* LiTl$_{2}$GaF$_{6}$ [P-3m1]: PET-MAD-S 1.6 (machine-learned potential) elastic stiffness constant C$_{44}$ 2.76 GPa, isotropic Poisson ratio (VRH) 0.371
* KLuTe$_{2}$ [R-3m]: SevenNet-l3i5 (machine-learned potential) elastic stiffness constant C$_{44}$ 13.99 GPa, isotropic Poisson ratio (VRH) 0.275, isotropic aggregate V$_{P}$ 2.931 km/s, v$_{t}$ (polycrystal) 1.633 km/s, Debye temperature from elastic wave velocities 165.2 K
* Ti$_{4}$TaPd$_{3}$ [P4/mmm]: PET-MAD-S 1.6 (machine-learned potential) elastic stiffness constant C$_{44}$ 73.35 GPa, isotropic Poisson ratio (VRH) 0.381, isotropic aggregate V$_{P}$ 4.678 km/s, v$_{t}$ (polycrystal) 2.049 km/s, Debye temperature from elastic wave velocities 273.2 K
* MgHfIrZn [F-43m]: GGA-PBEsol elastic stiffness constant C$_{44}$ 83.53 GPa, unscreened plasma energy averaged over polarisation directions 4.734 eV, mean ρ$_{0}$ × λ over crystal directions 11.22 10⁻¹⁶ Ω m², isotropic Poisson ratio (VRH) 0.341, isotropic aggregate V$_{P}$ 4.263 km/s, v$_{t}$ (polycrystal) 2.094 km/s
* BaCaHg$_{2}$Al$_{2}$ [P-3m1]: SevenNet-l3i5 (machine-learned potential) elastic stiffness constant C$_{44}$ 11.81 GPa, isotropic Poisson ratio (VRH) 0.333, isotropic aggregate V$_{P}$ 3.034 km/s, v$_{t}$ (polycrystal) 1.517 km/s, Debye temperature from elastic wave velocities 166.5 K
* Ga$_{2}$Al$_{5}$As$_{4}$Sb$_{3}$ [R3m]: GGA-PBEsol elastic stiffness constant C$_{44}$ 30.37 GPa, isotropic Poisson ratio (VRH) 0.269, empirically estimated Vickers hardness 5.078 GPa, isotropic aggregate V$_{P}$ 4.920 km/s, v$_{t}$ (polycrystal) 2.767 km/s, Debye temperature from elastic wave velocities 312.0 K
* Li$_{2}$SrPbBi$_{2}$ [P-3m1]: GGA-PBEsol elastic stiffness constant C$_{44}$ 29.97 GPa, isotropic Poisson ratio (VRH) 0.219, isotropic aggregate V$_{P}$ 3.000 km/s, v$_{t}$ (polycrystal) 1.800 km/s, Debye temperature from elastic wave velocities 197.5 K
* Cd$_{3}$HgSTe$_{3}$ [P3m1]: GGA-PBEsol elastic stiffness constant C$_{44}$ 11.81 GPa, isotropic Poisson ratio (VRH) 0.360, isotropic aggregate V$_{P}$ 3.163 km/s, v$_{t}$ (polycrystal) 1.479 km/s, Debye temperature from elastic wave velocities 156.5 K